Simulation summary

Q: What does r2SCAN+rVV10 give for RuAsTe in #14?
A: The net magnetic moment μ is 0.00 μB/atom.

Task: estimate the Boltzmann equation in r2SCAN+U result for LiNi2O4 in Imma (remark: without scattering by spins).
Answer: lattice thermal conductivity anisotropy κ$_{max}$/κ$_{min}$ at room temperature (r2SCAN+U, BTE) 1.27, minimum over directions of the lattice thermal conductivity κ$_l$ at room temperature from Boltzmann transport using r2SCAN with a Hubbard U correction 23.03 W/mK, κ$_l$,avg (300 K, phonon BTE, r2SCAN+U) 25.09 W/mK and average lattice thermal conductivity at room temperature for a grain size of 20 nm (r2SCAN+U) 6.93 W/mK

Q: What does r2SCAN give for CsErO$_2$ in #194?
A: The κ$_L$ along the highest-κ direction at room temperature (r2SCAN, BTE) is 9.20 W/mK.

Q: What does HSEsol give for LiNbO3-type MgSnO$_3$?
A: The average volume per atom is 10.8 Å³ per atom.

Q: What does r2SCAN give for ordered Rb$_{0.25}$Na$_{0.75}$Ag$_2$ in #156?
A: The net magnetic moment μ is 0.00 μB/atom.

Q: What does r2SCAN with the coupling to phonons give for Cs2Th3Te6 in C2/m?
A: The electronic heat capacity coefficient γ$_{el}$ (r2SCAN functional) is 35.61 mJ/(mol K²).

Q: What does PBEsol give for Hf$_4$SiN$_3$ in #194?
A: The ΔE$_f$ is -1.55 eV atom⁻¹.

Task: estimate the r2SCAN+rVV10 result for Cu2HgSnTe2S2 in C2, monoclinic.
Answer: shear modulus 22 GPa and elastic modulus 58 GPa

Q: What does r2SCAN give for SrZrSi2O7 in P21/c?
A: The D$_{calc}$ is 3.91 g cm⁻³, the energy relative to competing phases is 9 meV/atom and the atomisation energy per atom is 6.68 eV atom⁻¹.

Q: What does r2SCAN give for KLiO in #64?
A: The net magnetic moment μ is 0.00 μB/atom.

Q: What does the Bethe-Salpeter equation for an X-ray absorption spectrum (on r2SCAN's bands) give for Al$_4$TiO$_8$ in #12 (element: O, site: O4) (remark: at one of O's 4 sites)?
A: The X-ray absorption cross section at the first maximum of the oxygen K edge from the Bethe–Salpeter equation is 1.26 Mb.

Q: What does r2SCAN+DMFT at 600 K with a fixed double counting give for AlB2-type CrB$_2$?
A: The relative change in resistivity for a tenfold reduction in the assumed scattering rate is 44 %, the paramagnetic PF (DMFT, 600 K) is 0.0 μW/(cm K²) and the κ$_e$(600 K) from paramagnetic DMFT is 24.4 W/mK.

Task: estimate the Eliashberg theory (on r2SCAN's linear response, with PBEsol's spin-orbit correction) result for Th$_2$Ir$_6$B in #225.
Answer: λ × mean-squared phonon energy 126 meV² and logarithmic average phonon frequency ω$_{log}$ in r2SCAN, including any spin-orbit correction 13.3 meV

Task: estimate the r2SCAN0, of the electrons alone, at long wavelengths result for YPtF$_7$ in #14.
Answer: optical anisotropy Δn 0.007 and refraction index 1.554

Q: What does r2SCAN with independent particles and r2SCANh's gap, at long wavelengths give for Cs$_2$Ti$_5$O$_{11}$ in #12 (gap: own, wavelength: 589, thickness: 500)?
A: The static refractive index in the independent-particle approximation is 2.02 and the long-wavelength birefringence in the independent-particle approximation is 0.107.

Q: What does HSE06 give for Y$_6$TeO$_{12}$ in #148?
A: The average volume per atom is 13.5 Å³ per atom.